## AuAg2Ta3 in C2/m, No. 12
HSE06 results
volume per atom: 17.3 A^3/atom

## Ga2CdSe2 in R-3m, No. 166
PBEsol results
volume per atom: 26.0 A^3/atom

## Ga2Ba3O6 in I4/mmm, No. 139
PBEsol results
volume per atom: 15.2 A^3/atom

## Cd3SeTe2 in I-4m2
PBEsol results
volume per atom: 32.1 A^3/atom

## stannite HgCu2GeTe4
r2SCAN results
volume per atom: 28.7 A^3/atom

## Mo3NbTa2C3 in P3m1, No. 156
LDA results
volume per atom: 12.7 A^3/atom

## Al4P3Sb in R3m, No. 160
PBEsol results
volume per atom: 22.4 A^3/atom

## Al2RuGa3 in R-3m
PBEsol results
volume per atom: 15.4 A^3/atom

## Si3C in P31m, No. 157
r2SCAN results
volume per atom: 14.7 A^3/atom

## BaMnGa2Ge in P4/mmm, -1.2% biaxial strain in the (100) plane
N12 results
volume per atom: 19.6 A^3/atom

## AlGa4N2Sb3 in R3m, No. 160
PET-MAD-S 1.6 (machine-learned potential) results
volume per atom: 21.4 A^3/atom

## AlGa3BP5 in Imm2, No. 44
GFN1-xTB (tight binding) results
volume per atom: 20.1 A^3/atom